Formula  Functional  Remark  Result
isolated Hf atom on free-standing monolayer 1H-MoS₂ with one Nb-for-Mo substitution  RPBE on r²SCAN+rVV10 geometries  not checked against measurements; a trap on the path costs more to leave; assumes that the spin changes freely  permeation barrier across the sheet, referenced to the landing site 3.19 eV
one Mg atom on free-standing monolayer 1H-WSe2 with a vacancy of one W and all its six Se neighbours  r²SCAN+rVV10  not checked against measurements; the empty opening is metastable; the atom falls into the opening, which then holds it; leaving the opening costs more  permeation barrier across the sheet, referenced to the landing site 0.00 eV
Al adatom on porous free-standing graphene lacking one six-atom ring, the 6 dangling-bond edge atoms each capped by one H  r²SCAN+rVV10  not checked against measurements  permeation barrier across the sheet, referenced to the landing site 1.54 eV
Ir adatom on porous free-standing graphene lacking one six-atom ring, the 6 dangling-bond edge atoms each capped by one F  r²SCAN+rVV10  not checked against measurements; a trap on the path costs more to leave; the highest hop lies on one face, not in the crossing  permeation barrier across the sheet, referenced to the landing site 1.58 eV
single Ti atom on freestanding graphene with an alternating N/O-substituted divacancy of 4 rim atoms  r²SCAN+rVV10  not checked against measurements; leaving the opening costs more  permeation barrier across the sheet, referenced to the landing site 0.45 eV
one W atom on free-standing monolayer h-BN with a single B vacancy, at 4% biaxial tension  RPBE on r²SCAN+rVV10 geometries  not checked against measurements; assumes that the spin changes freely; leaving the opening costs more  permeation barrier across the sheet, referenced to the landing site 0.79 eV
one Na adatom on freestanding perfect h-BN monolayer with the in-plane lattice expanded by 2% biaxially  r²SCAN+rVV10  not checked against measurements  permeation barrier across the sheet, referenced to the landing site 9.12 eV
one C atom on free-standing monolayer h-BN with a single B vacancy  r²SCAN+rVV10  r2SCAN+rVV10 missed the one such barrier measured; only between two bound sites, not for getting free  activation energy for crossing the sheet from the site where it lands 0.04 eV
one Bi atom on free-standing pristine monolayer h-BN  RPBE on r²SCAN+rVV10 geometries  not checked against measurements; assumes that the spin changes freely  permeation barrier across the sheet, referenced to the landing site 10.26 eV
one Cd atom on free-standing monolayer 1T-PtSe2 with one Se vacancy in the upper face  RPBE on r²SCAN+rVV10 geometries  not checked against measurements; assumes that the spin changes freely  E_a for penetration of the sheet from above, from the landing site 1.55 eV; E_a for penetration of the sheet from below, from the landing site 1.08 eV
one Ru atom on free-standing monolayer 1H-WS2 with two neighbouring S vacancies in the upper face  rev-vdW-DF2 on r²SCAN+rVV10 geometries  not checked against measurements; assumes that the spin changes freely  E_a for penetration of the sheet from above, from the landing site 3.25 eV; E_a for penetration of the sheet from below, from the landing site 1.04 eV
one Ru adatom on free-standing monolayer 1H-MoS₂ with a 21.8° pentagon-heptagon tilt boundary containing S-S bonds  HSE06+rVV10 on r²SCAN+rVV10 geometries  not checked against measurements; a trap on the path costs more to leave; assumes that the spin changes freely; leaving the opening costs more  permeation barrier across the sheet, referenced to the landing site 0.24 eV
Ca on free-standing graphene with a quadruple vacancy formed by removing one C and its three nearest neighbours  r²SCAN+rVV10  not checked against measurements; leaving the opening costs more  permeation barrier across the sheet, referenced to the landing site 0.73 eV
single Y atom on S-deficient freestanding monolayer 1H-NbS₂, one S atom removed from the top surface  RPBE on rev-vdW-DF2 geometries  not checked against measurements  E_a for penetration of the sheet from above, from the landing site 2.69 eV; E_a for penetration of the sheet from below, from the landing site 2.91 eV
one boron atom on defect-free free-standing hexagonal bilayer SiO₂  RPBE-D3(0) on r²SCAN+rVV10 geometries  r2SCAN+rVV10 missed the one such barrier measured; partly strain, at r2SCAN+rVV10's lattice constant  activation energy for crossing the sheet from the site where it lands 0.21 eV; energy of the membrane-crossing transition state relative to the separated atom and sheet 0.07 eV; barrier to pass through the sheet from its deepest site 0.46 eV
free-standing h-BN monolayer with one hexagonal ring removed and its 6 rim atoms each terminated with one H, plus one Ga adatom  HSE06+rVV10 on r²SCAN+rVV10 geometries  not checked against measurements  permeation barrier across the sheet, referenced to the landing site 0.97 eV; activation energy for penetration of the sheet from its lowest-energy site 1.14 eV